{"compound": "Pd6Zn2B", "system": "(111) film, about 9 Å thick (on the ordered crystal's own axes), with Pt for the outermost Pd", "method": "r²SCAN", "theoretical band gap [eV]": 0.0}
{"compound": "Nb2TaC2", "space_group": "R-3m, rhombohedral", "method": "HSEsol+SOC", "theoretical band gap [eV]": 0.0}
{"compound": "CaYAuSn", "space_group": "F-43m", "system": "(110) surface, 5.2 Å film", "method": "HSE06", "theoretical band gap [eV]": 0.7}
{"compound": "Ir8Ru", "system": "(110)-cut slab, ≈12-Å-thick layer, film plane {100} in the underlying cubic frame, outermost Ir exchanged for Co", "method": "HISS", "theoretical band gap [eV]": 0.0}
{"compound": "(001) NiMnGe surface", "space_group": "Pnma, orthorhombic", "system": "t_film = 7.0 Å", "method": "HSE06", "theoretical band gap [eV]": 0.0}
{"compound": "CdLu", "system": "(110)-cut slab, roughly 13 angstroms thick", "method": "HISS+SOC", "theoretical band gap [eV]": 0.0}
{"compound": "(100) Ga2Co3Ge2 surface", "space_group": "Immm, orthorhombic", "system": "t_film = 9.7 Å", "method": "PBEsol", "theoretical band gap [eV]": 0.0}
{"compound": "Al4Ga3InSb4As4", "space_group": "P1, triclinic", "method": "B1WC", "theoretical band gap [eV]": 0.9}
{"compound": "(001) Ga2Pt4Sr surface", "space_group": "P42/mnm, tetragonal", "system": "t_film = 4.0 Å", "method": "HSE06", "theoretical band gap [eV]": 0.0}
{"compound": "InBi3Sb2Te9", "space_group": "Cm, monoclinic", "system": "2D sheet, 1L nanosheet", "method": "HSEsol+SOC", "theoretical band gap [eV]": 0.5}
{"compound": "(110) Pt3Co2 surface", "space_group": "I4/mmm, tetragonal", "system": "t_film = 3.8 Å", "method": "PBEsol+DMFT", "theoretical band gap [eV]": 0.0}
{"compound": "(11-20) ZnNiPdSr surface", "space_group": "R3m, rhombohedral", "system": "t_film = 8.5 Å", "method": "HSE06", "theoretical band gap [eV]": 0.0}
{"compound": "FeZr3", "space_group": "Cmcm, orthorhombic", "method": "PBEsol", "theoretical band gap [eV]": 0.0}
{"compound": "(100) RhScLaSi2 surface", "space_group": "I-4m2, tetragonal", "system": "t_film = 4.2 Å", "method": "r²SCAN", "theoretical band gap [eV]": 0.0}
{"compound": "ScInS2", "space_group": "R-3m", "system": "(11-20) surface, 5.5 Å film", "method": "r²SCAN", "theoretical band gap [eV]": 0.7}
{"compound": "(010) BiPb2ScO6 surface", "space_group": "P21/c, monoclinic", "system": "t_film = 8.8 Å", "method": "HISS+SOC", "theoretical band gap [eV]": 2.9}